## rhombohedral PtRa2 in R-3m
r²SCAN results
magnetization M: 0.00 μB per atom

## NbOCl3 in Ama2
r²SCAN results
magnetization M: 0.00 μB per atom

## orthorhombic B3Ir4Zn in Pmmm
r²SCAN results
magnetization M: 0.00 μB per atom

## monoclinic sodium tellurite in P21/c
r²SCAN results
magnetization M: 0.00 μB per atom

## tetragonal I3KO8 in P-421m
r²SCAN results
magnetization M: 0.00 μB per atom

## hexagonal CCuSc2 in P63/mmc
GGA-PBE results
magnetization M: 0.00 μB per atom

## La2BeSi5 in Amm2
r2SCAN+rVV10 results
magnetization M: 0.00 μB per atom

## hexagonal Al2C2Mg in P63/mmc
r²SCAN results
magnetization M: 0.00 μB per atom

## ThIr3Al2 in P6/mmm
GGA-PBE results
magnetization M: 0.00 μB per atom

## rhombohedral B2CaO6Si in R-3
r²SCAN results
magnetization M: 0.00 μB per atom

## trigonal BSe2Ta2 in P-3m1
r2SCAN+rVV10 results
magnetization M: 0.00 μB per atom

## La3RhIn5 in P-62m
GGA-PBEsol results
magnetization M: 0.00 μB per atom